Crystal  System  Method  Remark  Thermochemical threshold energy at 0 K [eV]
dissociation of an isolated ReOCl3 molecule into ReCl3 and O⁻ upon capture of a free electron  -  CCSD(T)//ωB97X-D3(BJ)  not checked against measurements; some of this molecule's thresholds have a large triples correction  4.90
F⁺ fragment ion production via e⁻ + RuF(CO)2 → Ru(CO)2 + F⁺ + 2e⁻ in the gas phase  -  CCSD(T)//ωB97X-D3(BJ)  not checked against measurements  22.04
the gas-phase ion-pair formation e⁻ + GeF4(PMe3) → GeF4⁻ + PMe3⁺ + e⁻  -  B2GP-PLYP-D3(BJ)//ωB97X-D3(BJ)  not checked against measurements  7.19
the gas-phase ion-pair formation e⁻ + SiClBr2I → SiClBrI⁺ + Br⁻ + e⁻  -  CCSD(T)//ωB97X-D3(BJ)  not checked against measurements  7.96
Br⁻ formation from gaseous NbBr2 by electron-induced ion-pair dissociation, leaving NbBr⁺  -  B2GP-PLYP-D3(BJ)//ωB97X-D3(BJ)  not checked against measurements  8.26
gas-phase ion-pair formation e⁻ + ZnMe(CH2tBu) → ZnMe⁻ + CH2tBu⁺ (rearranged) + e⁻  -  r2SCAN-D4//ωB97X-D3(BJ)  not checked against measurements  8.54
the gas-phase dissociative electron attachment e⁻ + HfCl(OH)3 → HfCl(OH)2 + OH⁻  -  CCSD(T)//ωB97X-D3(BJ)  not checked against measurements  3.93
gas-phase DEA reaction IrF3(OH) + e⁻ → IrF2(OH)⁻ + F  -  PBE0-D3(BJ)//ωB97X-D3(BJ)  not checked against measurements  1.32
the gas-phase ion-pair formation e⁻ + AuI → Au⁺ + I⁻ + e⁻  -  B2GP-PLYP-D3(BJ)//ωB97X-D3(BJ)  not checked against measurements; includes a large, rough spin-orbit shift  8.64
gas-phase dissociative ionization e⁻ + InMeCl2 → InMeCl + Cl⁺ + 2 e⁻  -  CCSD(T)//ωB97X-D3(BJ)  not checked against measurements  16.84
gas-phase dissociative ionization e⁻ + Ta(NtBu)H → Ta(NtBu)⁺ + H + 2 e⁻  -  B2GP-PLYP-D3(BJ)//ωB97X-D3(BJ)  not checked against measurements; a ground state's spin is unsure; lacks the spin-orbit correction  9.22
gas-phase dissociative ionization e⁻ + ZnCl(NMe2) → ZnCl + NMe2⁺ + 2 e⁻  -  PBE0-D3(BJ)//ωB97X-D3(BJ)  not checked against measurements; a ground state's spin is unsure; the ion is taken intact, though it has a lower isomer  11.36
Cl⁺ fragment ion production via e⁻ + SiCl(OH)3 → Si(OH)3 + Cl⁺ + 2e⁻ in the gas phase  -  CCSD(T)//ωB97X-D3(BJ)  not checked against measurements  17.99
dissociative ionization of gas-phase CrS2 by electron impact to give CrS⁺ + S + 2e⁻  -  PBE0-D3(BJ)//ωB97X-D3(BJ)  not checked against measurements  10.92
gas-phase dissociative electron attachment e⁻ + CuCp(CNMe) → CuCp⁻ + CNMe  CNMe: methyl isocyanide  PBE0-D3(BJ)//ωB97X-D3(BJ)  not checked against measurements; a structure keeps a stray imaginary mode  1.39
the gas-phase dissociative ionization e⁻ + Ni(CO)2(py) → Ni(CO)2⁺ + pyridine + 2 e⁻  py: pyridine  ωB97M-V//ωB97X-D3(BJ)  not checked against measurements; far from the other functionals; the double hybrid and the other functionals disagree  8.22
the gas-phase dissociative ionization e⁻ + Ru(allyl)(cod) → Ru(cod) + allyl⁺ + 2 e⁻  cod: 1,5-cyclooctadiene  B2GP-PLYP-D3(BJ)//ωB97X-D3(BJ)  not checked against measurements  10.74
gas-phase dissociative electron attachment e⁻ + Ir(MeCp)(CO)2 → Ir(CO)2 + MeCp⁻  -  B2GP-PLYP-D3(BJ)//ωB97X-D3(BJ)  not checked against measurements  2.74
gas-phase ion-pair formation e⁻ + nPr → C3H6⁺ + H⁻ + e⁻  parent molecule: propyl radical  PBE0-D3(BJ)//ωB97X-D3(BJ)  not checked against measurements  10.28
the gas-phase dissociative ionization e⁻ + MoO2ClI → MoO2Cl + I⁺ + 2 e⁻  -  r2SCAN-D4//ωB97X-D3(BJ)  not checked against measurements; includes a large, rough spin-orbit shift  13.41
the gas-phase dissociative ionization e⁻ + FeOCl2 → FeCl2 + O⁺ + 2 e⁻  -  r2SCAN-D4//ωB97X-D3(BJ)  not checked against measurements; the double hybrid and the other functionals disagree  16.94
gas-phase dissociative ionization e⁻ + ZrCpH3 → ZrH3⁺ + Cp + 2 e⁻  -  B2GP-PLYP-D3(BJ)//ωB97X-D3(BJ)  not checked against measurements  12.29
gas-phase dissociative ionization e⁻ + CuCp(PF3) → Cu(PF3)⁺ + Cp + 2 e⁻  -  r2SCAN-D4//ωB97X-D3(BJ)  not checked against measurements  10.66
the gas-phase dissociative ionization e⁻ + Ga(SiH3)2 → Ga(SiH3) + SiH3⁺ + 2 e⁻  -  B2GP-PLYP-D3(BJ)//ωB97X-D3(BJ)  not checked against measurements  9.50